Computed values

| crystal | space group | system | theory | remark | result |
|---|---|---|---|---|---|
| Cs3RbTe2 | P-4m2 | Sb substituting for Te, 1 in 8 | r²SCAN | - | total magnetic moment per cell 1 Bohr magnetons |
| rhombohedral MgPd$_4$Sn$_2$ | R$\bar{3}$m | Pt-on-Pd substitution ($\mathrm{Pt_{Pd}}$) (5-fold site), 1 in 16 | PET-OMat-S (machine-learned potential) | - | ΔE$_{sub}$ 0.09 eV |
| rhombohedral La$_2$BiS | R$\bar{3}$m | (11$\bar{2}$0) surface plane, 10.9 Å film | r²SCAN | - | specific surface energy 0.88 J/m^2 |
| CsVS2 | C2/c | (001) surface, 10.3 Å film | MS1 | - | EA 3.30 eV |
| monoclinic BaSbAs | P2$_1$/m | (010) surface plane, 6.4 Å film | r²SCAN | - | mean nearest-neighbor separation 2.911 Å; slab thickness d between the centres of the outermost atoms 4.739 Å; shortest interatomic distance d$_{min}$ 2.396 Å |
| hexagonal WNi$_7$ | P$\bar{6}$m2 | Mn-on-Ni substitution ($\mathrm{Mn_{Ni}}$) (site 3 of 3), 1 in 21 | r²SCAN+rVV10 | - | spin polarization near the Fermi level -24.08 %; maximum site-projected spin moment 3.363 Bohr magnetons |
| monoclinic SrAgBiSe$_3$ | P2$_1$/m | (010) surface plane, 4.2 Å film | r²SCAN | - | specific surface energy 0.41 J/m^2 |
| hexagonal Au$_3$Zn | P$\bar{6}$m2 | Ag-on-Zn substitution ($\mathrm{Ag_{Zn}}$), 1 in 9 | r²SCAN | - | lattice parameter along the a axis 2.943 Å; unit cell dimension c 9.008 Å; ⟨d⟩ from the doped site to its 12 NNs 2.840 Å; change in average atomic volume 0.474 % |
| Au2AgZn | R-3m | (11-20) surface, 4.3 Å film | PBEsol | doubtful | electronic density of states near the Fermi level (within about 0.2 eV) 0.491 states/eV per atom |
| Rh3In4 | R-3m | neutral In interstitial, 28-atom cell, Rh-rich | HSE06 | doubtful: it includes the strain energy of another functional's geometry | defect formation energy 1.63 eV |
| rhombohedral Zr$_2$GaN | R3m | neutral N vacancy ($\mathrm{V_{N}}$), 28-atom cell, from the pure elements | PBEsol | - | defect formation energy 4.82 eV |
| LiAlO2 | I41/amd | neutral Al vacancy, 40-atom cell | MS-B86bl | - | computed maximum bandgap in the neighbourhood of the Fermi energy 6.063 eV; computed energy separation between the highest filled and lowest empty states 0.000 eV |
| MnCo5Ga4 | P4/mmm | - | HSE06 | - | net spin moment 0.84 μB per atom |
| BaMg2MnSe4 | P21/m | neutral Ba vacancy, 32-atom cell, from the pure elements | N12 | doubtful: it includes the strain energy of another functional's geometry | defect formation energy 4.28 eV |
| stannite Cu$_2$HgGeS$_4$ | - | Mn-on-Cu substitution ($\mathrm{Mn_{Cu}}$), 1 in 8 | AM05 | doubtful: the moment doesn't fit the electron count, so bands are partly filled on this k-mesh | total magnetic moment per cell 4.515 Bohr magnetons; maximum site-projected spin moment 4.237 Bohr magnetons |
| SrNi2ZnF8 | Cmmm | O substituting for F (next to 2 Ni and 1 Zn), 1 in 32 | r²SCAN+rVV10 | - | total magnetic moment per cell 17 Bohr magnetons; maximum site-projected spin moment 1.844 Bohr magnetons |